DFT results

HSE run on MgCdTe₂ in R3m, -2% uniaxial strain along [0001] finished: ⟨ε⊥⟩ = 0.569 %
r²SCAN run on CsAcF₄ in P4/mmm, +2% uniaxial strain along [001] finished: ⟨ε⊥⟩ = -0.412 %